First-principles data

gas-phase dissociative ionization e⁻ + PdCp2 → PdCp + Cp⁺ + 2 e⁻; r2SCAN-D4//ωB97X-D3(BJ) (remark: not checked against measurements; a ground state's spin is unsure; a structure keeps a stray imaginary mode); thermochemical threshold at 0 K: 10.91 eV
gas-phase dissociative electron attachment e⁻ + PCl2(hmds) → PCl(hmds) + Cl⁻, hmds: bis(trimethylsilyl)amido; ωB97M-V//ωB97X-D3(BJ) (remark: not checked against measurements); thermochemical threshold at 0 K: -0.14 eV